Calculated properties

[r²SCAN] tetragonal NbVPd2 (space group No. 123): mean V spin moment together with the spin it induces in its surroundings = 1.79 Bohr magnetons
[r²SCAN] monoclinic Ba(O2)F (space group No. 8): me* (DOS) = 2.6 m_0, NC (300 K) = 1.1e+20 per cm³, energy of the next same-spin conduction band above the lowest conduction band = 4.96 eV, energy of the opposite-spin conduction band minimum above the CBM = 4.32 eV, hole eff. mass = 4.2 m_0, hole DOS effective mass = 6.7 m_0
[r²SCAN] tetragonal Hf2CoPdCu2Al2 (space group No. 115): minimum hafnium–cobalt bond distance d_min = 2.65 Å, minimum hafnium–copper bond distance d_min = 2.65 Å, minimum cobalt–aluminum bond distance d_min = 2.66 Å, minimum copper–aluminum bond distance d_min = 2.66 Å, minimum palladium–aluminum bond distance d_min = 2.71 Å
[r²SCAN] monoclinic CuCrTiS4 (space group No. 10): electric field gradient Vzz at Cr = 1.08 ×10²¹ V/m², electric field gradient asymmetry η at the chromium nucleus = 0.46, size of the Cr NMR quadrupolar coupling CQ = 3.90 MHz, highest-frequency Cr NQR line = 2.02 MHz, electric field gradient Vzz at Ti = 1.40 ×10²¹ V/m², electric field gradient asymmetry η at the titanium nucleus = 0.55
[r²SCAN] MnCoNiSb (space group F-43m): intraband plasma frequency = 4.84 eV, rms electron group velocity at EF = 4.80 ×10⁵ m/s, ρλ = 13.2 ×10⁻¹⁶ Ω m², current spin polarisation P = 72 %
[HSE06] monoclinic NaCeP4O12 (space group No. 14): calculated Eg^dir = 4.80 eV
[r²SCAN] tetragonal Pd2PtAu9 (space group No. 123): average Bader volume of Pd = 15.3 Å3, average Bader volume of Pt = 17.3 Å3, average Bader volume of Au = 17.2 Å3
[r²SCAN+rVV10 shifted to the HSE06 gap] C18H12Cl2N2O (space group P-1): refractive index at 589 nm in a direction 40° from the b axis = 1.62, real part of the refractive index at 589 nm with the electric field 19° off the a axis = 2.13, principal refractive index at 589 nm (axis inclined 42° to c) = 2.28
[r²SCAN] monoclinic Ba8Rh3Ag2 (space group No. 12): resistivity–mean free path product along the worst axis = 59.3 ×10⁻¹⁶ Ω m², current spin polarisation P = 13 %
[r²SCAN] cubic Rh3S4 (space group No. 227): real part of the dielectric constant at a wavelength of 633 nm = 7.6, ε2 at 633 nm = 15
[r²SCAN] trigonal ScZr2Ru3 (space group No. 164), 99Ru Mössbauer parameters: average isomer shift relative to Ru metal = -0.07 mm/s
[r²SCAN] cubic SrMnAl3 (space group No. 221): R(450 nm) = 43 %, R(550 nm) = 52 %, R(633 nm) = 43 %, R(650 nm) = 42 %